According to transition-state theory on optB88-vdW//r2SCAN+rVV10, the reaction O-[C6H11]* + Hf(NMe2)4 → O-Hf(NMe2)3* + [C6H11]NMe2 (Hf(NMe2)4 = tetrakis(dimethylamido)hafnium) at a full inhibitor layer of 3-hexyne (bound by hexyne + H* → C6H11*; 2.5 per nm²) on non-crystalline HfO₂ with 6.7 surface OH groups per square nanometer (1.19 nm² slab cell, gas phase at 10 Pa) (remark: not checked against measurements; an unconfirmed saddle; one patch of a glass that a learned potential made; the separated products may be too high; with estimated vibrations) has a log10 of the net rate per site in s⁻¹, ignoring competing reactions (150 °C) of -12.5, a log10 of the net rate per site in s⁻¹, ignoring competing reactions (250 °C) of -11.3 and a log10 of the net rate per site in s⁻¹, ignoring competing reactions (350 °C) of -10.5. According to LC-ωPBE-D3(BJ)/SMD//B3LYP-D4 with no outer waters and a literature proton hydration energy, the loss of H⁺ from [PbF(H₂O)₃]⁺ to give [PbF(OH)(H₂O)₂] in water (remark: the same calculation in ωB97M-V/SMD missed its lab check; the method's mean absolute error on like measurements is 4.1 log units) has a pKa at 25 °C of 10.3.